Computed values

Compound	Symmetry	Theory	Result
triclinic Rb4BeO3	P-1	r2SCAN	gap slope with pressure 166 meV/GPa; calculated gap slope with log volume -5.18 eV; calculated least direct gap slope with log volume -5.18 eV; hydrostatic bulk modulus 31.3 GPa
Cu2AlBSe4	I-4	r2SCAN	hole mass (in the ab plane) 1.0 m_e; hole mass (along c) 0.69 m_e